substitutional chlorine impurity (Cl_O) in an amorphous oxide of Ga and Zn in the atomic ratio 2:1, charge +1, as a chloride ion, with Cl bonded to Ga at 2.23 Å, Zn at 2.39 Å, Ga at 2.61 Å | r²SCAN (remark: a learned potential made the glass) | largest harmonic vibrational wavenumber with only the defect atoms free to move 348 cm^-1 | Bader partial charge on that chlorine -0.65 e
Cl_O in a-InGaZnO4, charge +1, as a chloride ion, with Cl bonded to Zn at 2.24 Å, Zn at 2.62 Å | r²SCAN (remark: a learned potential made the glass) | largest harmonic vibrational wavenumber with only the defect atoms free to move 259 cm^-1 | Bader partial charge on that chlorine -0.65 e
O interstitial in amorphous In-Ga-Zn-O (In:Ga:Zn = 1:3:2), charge -2, as an oxide ion, with O bonded to Ga at 1.94 Å, Ga at 1.98 Å, Ga at 2.02 Å, In at 2.26 Å | r²SCAN (remark: a learned potential made the glass) | largest harmonic vibrational wavenumber with only the defect atoms free to move 588 cm^-1 | Bader partial charge on that oxygen -1.32 e